DFT results

formula; symmetry; case; functional; remark; result
KNi₅Cu₃; P6₃/mmc; -; r2SCAN; the magnetic order is undecided; "largest atomic moment 0.52 μB; magnetisation 0.00 T; size of the spin polarisation at Fermi level 0.00 %; lead of parallel spins over the best other order 0.0 meV per magnetic atom"
BaMgVF₆; P2₁/c; -; r²SCAN+U; -; "largest atomic moment 2.25 μB; magnetisation 0.00 T; lead of parallel spins over the best other order -10 meV per magnetic atom"
Ta₁₂Mn₁₂C₅; F4̄3m; nonmagnetic calculation; r2SCAN; -; volume 13 Å³ per atom
Tl₂Hg₂Te₃; R3̄m; -; r2SCAN; -; net moment 0.0 μB per atom
Rh₄₀Be₁₉Si₂₁; I4/m; -; r2SCAN; -; volume 12 Å³ per atom
Rb₇Mn₂I₁₁; R3; -; r²SCAN+U+rVV10; -; energy of formation -1.4 eV per atom
Ba₃Sr₆La₆Al₆Re₄O₃₅; Immm; -; HSE06; -; "calculated least direct gap 2.45 eV; density 7.03 g/cm³; energy above competing phases 51 meV/atom"
K₂Ba₄Sr₂Cr₂ZrTiRu₄O₂₄; C2/m; -; r2SCAN; -; volume 13 Å³ per atom
NiAs-type MgTe; -; -; the RPA on two polymorphs (on r²SCAN's orbitals); -; energy above the other structure by the RPA 37 meV per atom
ThMn3Al2; P6/mmm; -; r2SCAN; -; "density 6.82 g/cm³; energy above competing phases 47 meV/atom; cohesive energy 4.05 eV/atom; states at Fermi level 0.77 per eV per atom"
Zr₂WN₄; C2/m; -; r2SCAN; -; net moment 0.0 μB per atom
CrXeF₆; P2₁/c; -; HSE06; -; calculated band gap 3.5 eV
Li2CoCrO4; R-3m; -; r²SCAN+U; -; "shear modulus 96 GPa; Young's modulus 237 GPa"
Si3BC3S; P-3m1; -; derived from diffusion Monte Carlo on cohesion (with LDA's fixed nodes) and from the RPA on formation and cohesion (on r²SCAN's orbitals); -; shortfall of the RPA's cohesive energy 0.35 eV per atom
TiSn₃O₅; P2₁/c; -; r²SCAN+rVV10; -; "density 5.34 g/cm³; cohesive energy 5.34 eV/atom"
V₂SiSe₅; P1̄; -; r²SCAN+rVV10; -; "largest atomic moment 2.33 μB; magnetisation 0.16 T; size of the spin polarisation at Fermi level 85 %; lead of parallel spins over the best other order -8 meV per magnetic atom"
CaCu2(BO3)2; I-42m; -; r²SCAN+U; -; density 3.77 g/cm³
o-SiP; -; -; r²SCAN+rVV10; -; net moment 0.0 μB per atom
TaGe₉; Pmma; -; r2SCAN; -; "density 6.67 g/cm³; energy above competing phases 120 meV/atom; cohesive energy 4.23 eV/atom; states at Fermi level 0.16 per eV per atom"
K10MgSc8GeS20; P2; (010) surface; r2SCAN; -; surface energy 0.2 J/m²
AuGa₃O₆; P2/m; -; r2SCAN; -; "density 7.83 g/cm³; energy above competing phases 111 meV/atom; cohesive energy 4.39 eV/atom"
Ag2Th2N2TeSe; P4mm; -; r2SCAN; -; shear modulus 41 GPa
Sr8Ni4O15; P-4m2; -; r2SCAN; -; energy of formation -2.3 eV per atom
Na2NiBr4; Pbam; -; a study of an altermagnet's splitting in HSE06 (with r²SCAN's k-mesh correction); from a coarse k-mesh; mean altermagnetic splitting in HSE06 0.013 eV
Mn3Te4; Fd-3m; -; r2SCAN; -; "largest atomic moment 4.32 μB; magnetisation 0.76 T; size of the spin polarisation at Fermi level 100 %; lead of parallel spins over the best other order 7 meV per magnetic atom"
In₂Ge₂S₃; Cm; -; r²SCAN+rVV10; -; volume 25 Å³ per atom
BaCa2MnPHF4; P4/nmm; -; r2SCAN; -; net moment 0.0 μB per atom
Rb₂Au₃In; Pmma; (001) slab; r2SCAN; -; work function 3.2 eV
Cu₃Si₂Bi₃; P6₃/mmc; -; r²SCAN+rVV10; -; "density 8.95 g/cm³; energy above competing phases 214 meV/atom; cohesive energy 3.54 eV/atom; states at Fermi level 0.47 per eV per atom"
Sb₂Te₃; R3̄m; -; PBEsol; -; net moment 0.0 μB per atom
LiGeBO₃; Cc; -; r2SCAN; -; bulk modulus 43 GPa
CaTi₄O₉; P4/n; -; r2SCAN; -; "shear modulus 45 GPa; Young's modulus 100 GPa"